| crystal | symmetry | system | method | remark | result |
|---|---|---|---|---|---|
| cubic Y2O3 | - | Ca_{Y}-H_{i} pair, in its lowest form at each charge | DFT-HSE06 | the supercell may bias an open shell's anisotropy; not checked against measurements | formation enthalpy change ΔHf of the defect (q = +1, EF = E_VBM) at -1.5% hydrostatic volumetric strain 84 meV; formation enthalpy change ΔHf of the defect (q = +1, EF = E_VBM) at +1.5% hydrostatic volumetric strain -88 meV; ΔEf at -2% biaxial strain in the (001) plane, lowest-energy defect orientation, q = +1, EF = E_VBM -57 meV; ΔEf at +2% biaxial strain in the (001) plane, lowest-energy defect orientation, q = +1, EF = E_VBM -156 meV; strain-induced shift in formation energy for the lowest-energy defect orientation, uniaxial stress along [110], -1% strain, q = +1, EF = E_VBM -8 meV; strain-induced shift in formation energy for the lowest-energy defect orientation, uniaxial stress along [110], +1% strain, q = +1, EF = E_VBM -45 meV |
| zinc-blende GaAs | F-43m, #216 | As_{Ga}-S_{As} pair, in its lowest form at each charge | DFT-HSE06 | - | formation enthalpy change ΔHf of the defect (q = +1, EF = E_VBM) at -1.5% hydrostatic volumetric strain 34 meV; formation enthalpy change ΔHf of the defect (q = +1, EF = E_VBM) at +1.5% hydrostatic volumetric strain -34 meV; ΔEf at -2% biaxial strain in the (001) plane, lowest-energy defect orientation, q = +1, EF = E_VBM 109 meV; ΔEf at +2% biaxial strain in the (001) plane, lowest-energy defect orientation, q = +1, EF = E_VBM 67 meV; strain-induced shift in formation energy for the lowest-energy defect orientation, uniaxial stress along [110], -1% strain, q = +1, EF = E_VBM 18 meV; strain-induced shift in formation energy for the lowest-energy defect orientation, uniaxial stress along [110], +1% strain, q = +1, EF = E_VBM -36 meV |
| wurtzite ZnO | P63mc, #186 | Pb_{Zn}, in its lowest form at each charge | DFT-HSE06 | not checked against measurements | ΔEf (q = 0) at a hydrostatic volume change ΔV/V0 = -1.5% 191 meV; ΔEf (q = 0) at a hydrostatic volume change ΔV/V0 = +1.5% -186 meV; change in defect formation energy at -2% biaxial strain in the (001) plane for charge state 0 219 meV; change in defect formation energy at +2% biaxial strain in the (001) plane for charge state 0 -261 meV; ΔEf (q = 0) at -1% strain under uniaxial stress along [100] 32 meV; ΔEf (q = 0) at +1% strain under uniaxial stress along [100] -36 meV |
| beta-Ga2O3 | - | Be_{Ga}-Ti_{Ga} pair, in its lowest form at each charge | DFT-HSE06 | the supercell may bias an open shell's anisotropy; not checked against measurements | formation enthalpy change ΔHf of the defect (q = +1, EF = E_VBM) at -1.5% hydrostatic volumetric strain -97 meV; formation enthalpy change ΔHf of the defect (q = +1, EF = E_VBM) at +1.5% hydrostatic volumetric strain 90 meV; strain-induced shift in formation energy under -2% in-plane biaxial strain on (001), q = +1, EF = E_VBM -263 meV; strain-induced shift in formation energy under +2% in-plane biaxial strain on (001), q = +1, EF = E_VBM 337 meV; formation energy relative to the unstrained crystal at -1% strain under [100] uniaxial stress, charge +1, Fermi energy at the valence band edge -37 meV; formation energy relative to the unstrained crystal at +1% strain under [100] uniaxial stress, charge +1, Fermi energy at the valence band edge 40 meV |
| wurtzite GaN | P63mc, #186 | Ca_{Ga}-Sn_{Ga} pair, in its lowest form at each charge | DFT-HSE06 | not checked against measurements | ΔEf (q = 0) at a hydrostatic volume change ΔV/V0 = -1.5% 324 meV; ΔEf (q = 0) at a hydrostatic volume change ΔV/V0 = +1.5% -315 meV; change in defect formation energy at -2% biaxial strain in the (001) plane for charge state 0 751 meV; change in defect formation energy at +2% biaxial strain in the (001) plane for charge state 0 -766 meV; change in defect formation energy at -1% strain under uniaxial stress along [100] for charge state 0, most favorable orientation 126 meV; change in defect formation energy at +1% strain under uniaxial stress along [100] for charge state 0, most favorable orientation -134 meV |
| zinc-blende AlAs | F-43m, #216 | S_{As}, in its lowest form at each charge | DFT-HSE06 | not checked against measurements | formation enthalpy change ΔHf of the defect (q = +1, EF = E_VBM) at -1.5% hydrostatic volumetric strain -41 meV; formation enthalpy change ΔHf of the defect (q = +1, EF = E_VBM) at +1.5% hydrostatic volumetric strain 39 meV; strain-induced shift in formation energy under -2% in-plane biaxial strain on (001), q = +1, EF = E_VBM 12 meV; strain-induced shift in formation energy under +2% in-plane biaxial strain on (001), q = +1, EF = E_VBM 177 meV; formation energy relative to the unstrained crystal at -1% strain under [110] uniaxial stress, charge +1, Fermi energy at the valence band edge 47 meV; formation energy relative to the unstrained crystal at +1% strain under [110] uniaxial stress, charge +1, Fermi energy at the valence band edge 44 meV |
| zinc-blende GaP | F-43m, #216 | Cd_{Ga}-Cd_{Ga} pair, in its lowest form at each charge | DFT-HSE06 | the pair may not be bound; not checked against measurements | formation enthalpy change ΔHf of the defect (q = -2, EF = E_VBM) at -1.5% hydrostatic volumetric strain 155 meV; formation enthalpy change ΔHf of the defect (q = -2, EF = E_VBM) at +1.5% hydrostatic volumetric strain -153 meV; ΔEf at -2% biaxial strain in the (001) plane, lowest-energy defect orientation, q = -2, EF = E_VBM 37 meV; ΔEf at +2% biaxial strain in the (001) plane, lowest-energy defect orientation, q = -2, EF = E_VBM -531 meV; strain-induced shift in formation energy for the lowest-energy defect orientation, uniaxial stress along [110], -1% strain, q = -2, EF = E_VBM -74 meV; strain-induced shift in formation energy for the lowest-energy defect orientation, uniaxial stress along [110], +1% strain, q = -2, EF = E_VBM -129 meV |
| rutile GeO2 | - | N_{O}-N_{O} pair, in its lowest form at each charge | DFT-HSE06 | not checked against measurements | formation enthalpy change ΔHf of the defect (q = +2, EF = E_VBM) at -1.5% hydrostatic volumetric strain 276 meV; formation enthalpy change ΔHf of the defect (q = +2, EF = E_VBM) at +1.5% hydrostatic volumetric strain -283 meV; strain-induced shift in formation energy under -2% in-plane biaxial strain on (001), q = +2, EF = E_VBM 471 meV; strain-induced shift in formation energy under +2% in-plane biaxial strain on (001), q = +2, EF = E_VBM -543 meV; strain-induced shift in formation energy for the lowest-energy defect orientation, uniaxial stress along [100], -1% strain, q = +2, EF = E_VBM 32 meV; strain-induced shift in formation energy for the lowest-energy defect orientation, uniaxial stress along [100], +1% strain, q = +2, EF = E_VBM -106 meV |